Computed values

(111) Ni20Sn3B6 surface (Fm-3m, No. 225)
functional: RPBE
adsorption energy of H by RPBE: -0.58 eV

(11-1) LiCd2InS4 surface (Cm, No. 8)
functional: r2SCAN
surface energy: 0.45 J/m2

SrRh2B2 (Fddd, No. 70), Se(i) center
functional: r2SCAN
binding energy of one added Se atom: -2.29 eV
volume that one added Se atom takes up: 17.7 Å³
change of the cell's net moment with one Se atom added: 0.00 μB

PtS (P42/mmc), (101) surface
functional: r2SCAN
ionization energy: 5.67 eV

GaRuO4 (P2/c, No. 13), neutral Vac(O) center, O-rich
functional: r2SCAN
formation energy: 3.02 eV

ScHf3N (Pmn21, No. 31)
functional: PBEsol
density: 10.89 g/cm³
energy above competing phases: 50 meV/atom
states at Fermi level: 0.67 per eV per atom

Hf5GaSn3 (P63/mcm, No. 193)
functional: r2SCAN
net magnetic moment: 0.00 μB/atom

(211) Ca2Ga2O5 surface (Ima2, No. 46)
functional: r²SCAN+rVV10
surface energy: 1.58 J/m2

Hf4CuSi3 (Pmm2, No. 25)
functional: r²SCAN+rVV10
volume: 16.9 Å³/atom

(010) Zr5N2 surface (C2/c, No. 15)
functional: r²SCAN+rVV10
surface energy: 2.32 J/m2

(001) Ru5ZnSi4 surface (P4/mmm, No. 123)
functional: r2SCAN
remark: on the Ru side of (001), next to Ru
barrier to splitting adsorbed N2 in r2SCAN: 1.86 eV
barrier to splitting gaseous N2 in r2SCAN: 0.68 eV
energy of N2's fragments side by side in r2SCAN: 0.15 eV
transition-state energy for splitting N2 in r2SCAN: 0.679 eV

Pd13Ga2 (P-1)
functional: r2SCAN
net magnetic moment: 0.00 μB/atom

Zr3N4 (Cmcm, No. 63)
functional: r2SCAN
density: 6.38 g/cm³
energy above competing phases: 31 meV/atom
cohesive energy: 6.94 eV/atom
expt.: Zr3N4 (phase not stated): density = 5.9 g/cm³

Cr5N6 (P63/mcm, No. 193), Si(i) center
functional: r2SCAN
volume that one added Si atom takes up: 13.4 Å³
change of the cell's net moment with one Si atom added: 4 μB

CoIr8 (I4/mmm, No. 139)
functional: r2SCAN
largest atomic moment: 1.89 μB
magnetisation: 0.00 T
size of the spin polarisation at Fermi level: 0.00 %
lead of parallel spins over the best other order: -12 meV per magnetic atom

NdPt2AlSi (P4/nmm, No. 129)
functional: r2SCAN
bulk modulus: 148 GPa

Sr2PtN2 (I4/mmm), temperature: 1200
functional: PET-OMat, by classical dynamics
mean linear thermal expansion from 300 K to 1200 K in dynamics under a universal potential: 18.8 10⁻⁶/K

Ag2ZnSnTe3S (Cm, No. 8)
functional: the study of doping limits (r²SCAN+rVV10, against HSE06's band edges)
n-type doping limit below the conduction-band bottom: 0.05 eV

Sc7Sb2Te2 (Imm2), (011) surface
functional: r²SCAN+rVV10
surface energy: 1.00 J/m2

(211) Cr3Si-type Mo3Pt surface
functional: r2SCAN
work function: 4.44 eV

Pt6Si5 (P21/m), (100) surface
functional: RPBE
work function: 4.47 eV

HoNi2Si3 (I4/mmm, No. 139)
functional: r2SCAN
remark: 4f moments left out; the magnetic order is undecided
largest atomic moment: 0.37 μB
magnetisation: 0.00 T
size of the spin polarisation at Fermi level: 0.00 %
lead of parallel spins over the best other order: -1 meV per magnetic atom

(011) Ba3Au4Sb4 surface (Immm, No. 71)
functional: r²SCAN+rVV10
surface energy: 0.69 J/m2

Mo3Mn3B4 (Amm2, No. 38)
functional: r2SCAN
bulk modulus: 250 GPa

MnGa7(BF4)8 (P1, No. 1)
functional: r2SCAN
shear modulus: 6 GPa
Young's modulus: 14 GPa

Li2Ga3SbO8 (R-3m)
functional: r2SCAN
bulk modulus: 137 GPa

LuZnGaO4 (C2/m, No. 12)
functional: r2SCAN
density: 7.47 g/cm³
energy above competing phases: 27 meV/atom
cohesive energy: 5.45 eV/atom

Mg7NbO6(O2)5 (R3)
functional: HSE06
calculated band gap: 3.32 eV

LaGe (Pnma, No. 62)
functional: r²SCAN+rVV10
elongation of the equilibrium shape: 1.11
flatness of the equilibrium shape: 1.07
share of the equilibrium shape on its main form of face: 36 %
mean surface energy of the equilibrium shape: 1.015 J/m²
formation energy of a 5 nm particle: -0.729 eV per atom
sphericity of the equilibrium shape: 0.93

Mn2Si (P63/mmc, No. 194)
functional: r2SCAN
volume: 12.7 Å³/atom

CaFe2O4-type SrY2O4
functional: DD-RSH-CAM with spin-orbit coupling
calculated excess of the least direct gap over the band gap by DD-RSH-CAM: 0.00 eV

Mg8CdBe7Te16 (I-4)
functional: HSEsol
volume: 27.7 Å³/atom